First-principles data

HSE06 on r2SCAN geometries gives interstitial H (charge 0; as H on metal; nearest metals Zn at 1.8 Å, In at 2.0 Å, In at 2.7 Å, Zn at 2.9 Å and Zn at 3.6 Å) in amorphous oxide with a metal composition of In:Ga:Zn = 5:1:3 (remark: not checked against measurements; a learned potential made the glass; the structure isn't a minimum in HSE06; this form is never the stable one in HSE06) a standard deviation of the full EPR spectrum due to In, Ga and H hyperfine splittings of 21.3 mT, a second-moment width √M_2 of the full In, Ga and H ESR hyperfine envelope omitting the nucleus with the largest share of M_2 of 15.5 mT and a spin-density participation ratio normalised to a cell of about 170 atoms of 0.040.